First-principles data

low-density a-InGaZnO4 (ρ = 5.24 g/cm³), H atom (neighbours Ga at 1.58 Å (which has 4 O); nearest O at 2.30 and 2.60 Å) at interstitial H (charge -1; as H on metal; nearest metals Ga at 1.6 Å, In at 2.7 Å, Ga at 2.7 Å, Ga at 2.9 Å and Zn at 2.9 Å); LAK on r2SCAN geometries (remark: such values missed their lab check, which had only other elements; a learned potential made the glass; usually not the lowest form at this charge); quadrupole coupling C_Q of ²H 0.069 MHz; field-gradient asymmetry η 0.10
(101)-oriented alpha-cristobalite SiO2 with 4.9 Q3 Si-OH surface sites per nm², band of the Mo-N stretch of N bonded to two C and Mo (mixed with the rock of CH3 bonded to C; skeletal bend at Mo bonded to three N and O; one mode per cell) at the reacting site after the step O-H* + Mo(NtBu)2(NMe2)2 → O-Mo(NtBu)2(NMe2)* + HNMe2, 1.6 nm² cell; r2SCAN+rVV10 (remark: such values missed their lab check in r2SCAN+rVV10; the product may have lower forms); harmonic wavenumber 591 cm-1; harmonic wavenumber with D in place of H 534 cm-1